At the r2SCAN on HSE06 geometries level, Au at the Si position (Au_Si) in α-quartz SiO2 (charge +1, spin 1, about C1 symmetry, nucleus: O with 1 Si at 1.65 Å and 1 Au at 1.87 Å, 1.87 Å from the atom with the most spin, the higher in isotropic coupling's size of 2 such) shows an e²qQ/h for ¹⁷O of 7.59 MHz and a spin-up minus spin-down electron count in the atom's Voronoi cell of 0.320 electrons.
According to PBEsol on HSE06 geometries, Mn on Hf's site in monoclinic HfO2 [P21/c] (charge -2, spin 5/2, about C1 symmetry, nucleus: O with 2 Hf at 1.98 to 2.05 Å and 1 Mn at 2.11 Å, 2.11 Å from the atom with the most spin) (remark: the sign means little, as η is near 1) has an e²qQ/h for ¹⁷O of 0.54 MHz.
At the PBEsol on HSE06 geometries level, Ga at the Al position (Ga_Al) in sapphire (Al2O3) (charge -1, spin 1/2, about C3 symmetry, nucleus: O with 4 Al at 1.82 to 2.03 Å, 4.2 Å from the atom with the most spin, mean of 3 alike) (remark: this charge is never the stable one; the sign means little, as η is near 1) shows an e²qQ/h for ¹⁷O of 2.02 MHz.